First-principles data

Calculations on NiLaSb in No. 194 with HSE06 (remark: doubtful: it includes the strain energy of another functional's geometry) yield a formation energy from the elements of -1.06 eV per atom. Calculations on RbLiCdSe2 in I-4m2 with LDA (remark: doubtful: it includes the strain energy of another functional's geometry) yield a formation energy from the elements of -1.04 eV per atom. With PET-MAD-S 1.6 (machine-learned potential), we obtain for GeSe2 (germanium diselenide) in No. 164 (remark: doubtful: it includes the strain energy of another functional's geometry) a formation energy from the elements of -0.15 eV per atom. In the lab, GeSe2 (phase not stated) shows a formation enthalpy of -93.2 kJ/mol, or -0.32198 eV/atom (298.15 K). Calculations on CoFe2Mn3 in No. 8 with PBEsol yield a formation energy from the elements of 0.09 eV per atom. Calculations on C2H7N3S2 in No. 2 with vdW-DF2 (remark: doubtful: it includes the strain energy of another functional's geometry) yield a formation energy from the elements of 0.04 eV per atom. With PBEsol, we obtain for Au2CdSiSe2Te2 in Fmm2 a formation energy from the elements of -0.12 eV per atom. Calculations on In2Ga2AsSb3 in P3m1 with r2SCAN yield a formation energy from the elements of -0.20 eV per atom. With AM05, we obtain for HgAl4P4Te in R3m (remark: doubtful: it includes the strain energy of another functional's geometry) a formation energy from the elements of -0.37 eV per atom. With HSE06, we obtain for Nb4Ti in No. 12 a formation energy from the elements of 0.02 eV per atom. With PET-MAD-S 1.6 (machine-learned potential), we obtain for Ir4MgZnTi2 in I4/mmm a formation energy from the elements of -0.77 eV per atom. Calculations on In2Sc2SbTe3 in No. 44 with HSE06 (remark: doubtful: it includes the strain energy of another functional's geometry) yield a formation energy from the elements of -0.77 eV per atom. With PBEsol, we obtain for SnHg2Cu4GeTe8 in No. 38 a formation energy from the elements of -0.10 eV per atom. With MS-B86bl, we obtain for AlLu4Mg3 in No. 123 a formation energy from the elements of -0.13 eV per atom. With SCAN+rVV10, we obtain for Cu3AgIn5 in I-4m2 (remark: doubtful: it includes the strain energy of another functional's geometry) a formation energy from the elements of -0.03 eV per atom. Calculations on TiYGe in No. 139 with r2SCAN yield a formation energy from the elements of -0.83 eV per atom. With PBEsol, we obtain for Ti2HfSe6 in No. 12 a formation energy from the elements of -0.94 eV per atom. With N12, we obtain for AlPd6Sb in No. 65 (remark: doubtful: it includes the strain energy of another functional's geometry) a formation energy from the elements of -0.57 eV per atom. Calculations on PbPd6La in No. 123 with SCAN (remark: doubtful: it includes the strain energy of another functional's geometry) yield a formation energy from the elements of -0.54 eV per atom. Calculations on AuMgSb in No. 186 with r2SCAN yield a formation energy from the elements of -0.38 eV per atom. With r2SCAN, we obtain for HgLiFrS2 in No. 119 a formation energy from the elements of -1.03 eV per atom. Calculations on NiCo2Mo3Si3 in No. 156 with mBEEF (remark: doubtful: it includes the strain energy of another functional's geometry) yield a formation energy from the elements of 0.07 eV per atom. With HSE06, we obtain for Pd8Hf in No. 139 a formation energy from the elements of -0.56 eV per atom. With r2SCAN, we obtain for CrPbLi2O4 in No. 121 a formation energy from the elements of -1.92 eV per atom. With revTPSS, we obtain for KLaTi2O6 in P4/mmm a formation energy from the elements of -3.09 eV per atom.